Relaxed structures from a DFT study of the gas-phase protolysis Ti(CH3)Cl3 + CH3OH → Ti(CH3O)Cl3 + CH4

They can include metastable forms and fragments. Learned potentials proposed many of the starting structures.

The reactants' complex (2 C, 3 Cl, 7 H, 1 O and 1 Ti atoms, singlet), relaxed in ωB97X-D3(BJ):
14
pbc="F F F"
Ti -0.504 -0.468 1.209
C -1.581 -0.773 -0.494
H -2.645 -0.561 -0.318
H -1.445 -1.845 -0.719
H -1.188 -0.166 -1.323
Cl -0.444 1.681 1.719
Cl -2.093 -1.164 2.551
Cl 1.03 -2.029 1.739
C 1.415 1.219 -0.912
H 1.859 1.945 -0.216
H 2.089 1.027 -1.76
H 0.463 1.618 -1.282
O 1.121 -0.014 -0.241
H 1.923 -0.47 0.046
